Simulation summary

Q: What does r²SCAN give for an O atom (bonded to 3 In and 1 Ga at 1.94 to 2.34 Å) in a-InGaO (In:Ga = 3:1) (no defects, quench #8) (remark: such values missed their lab check; a learned potential made the glass)?
A: The electric quadrupole coupling constant C_Q of the O-17 nucleus is 2.83 MHz and the electric field gradient asymmetry parameter is 0.54.

Task: estimate the r²SCAN result for F bound to the N vacancy in tetragonal Ta4N3 (I4/mmm, no. 139) (energetically most favorable N site) (remark: not checked against measurements; includes the vacancy's move to another kind of site).
Answer: log₁₀ cv for 50% F trapping at 100 °C (cv in vacancies per host atom) -14.9, log₁₀ cv for 50% F trapping at 400 °C (cv in vacancies per host atom) -8.2 and log₁₀ cv for 50% F trapping at 800 °C (cv in vacancies per host atom) -5.0